Q: What does PET-OMat-S (machine-learned potential) give for GaSi2Ge in R3m (remark: without LO-TO splitting)?
A: The highest-frequency Γ mode without LO–TO splitting is 250 cm^-1.

Q: What does DFT-HSE06 give for the potassium actinium lanthanum selenide K2AcLaSe4 in P2/m (with the lattice vectors of K2AcLaS4)?
A: The calculated energy band gap is 2.9 eV.

Task: estimate the HSE06+D3(BJ) result for the hafnium vanadium iodide HfVI6 in C2/m.
Answer: calculated energy band gap 2.4 eV

Task: estimate the PET-OMat-S (machine-learned potential) result for the zirconium molybdenum ruthenium silicide Zr3MoRu2Si3 in Amm2.
Answer: lowest zone-center optical phonon frequency (negative if imaginary) 127.9 cm^-1

Q: What does r2SCAN0 give for CaC2N2Se2 in C2/c ([010] axis strained uniaxially by +3.6%)?
A: The calculated energy band gap is 5.0 eV.

Q: What does HISS give for the Zr-V-Ru compound Zr3VRu4 in Im-3m?
A: The mean atomic volume is 16 Å^3/atom.

Q: What does DFT-HSE06 give for ZrNbAl in P63/mmc?
A: The B_0 is 139 GPa.

Task: estimate the DFT-PBEsol result for the Nb-Rh-Pb compound NbRhPb in F-43m.
Answer: elastic stiffness constant C44 53.44 GPa, VRH Poisson's ratio 0.346, longitudinal sound velocity v_l (polycrystalline) 4.577 km s⁻¹, transverse sound velocity v_t of the polycrystalline aggregate 2.218 km s⁻¹ and Debye temperature Θ_D from the average sound velocity 273.3 K

Q: What does HISS give for the W-Mo compound WMo2 in P4/mmm?
A: The calculated energy band gap is 0.0 eV.

Q: What does rVV10 give for CuGaSTe in P-3m1 (remark: without LO-TO splitting)?
A: The highest-frequency Γ mode without LO–TO splitting is 298 cm^-1.

Task: estimate the TM result for NiZnGa in P42/mmc.
Answer: average DOS within approximately ±0.2 eV of the Fermi level 0.387 states/eV per atom

Task: estimate the SCAN+rVV10 result for In2Ga3As4Bi in I-4m2.
Answer: ΔE_f -0.2 eV atom⁻¹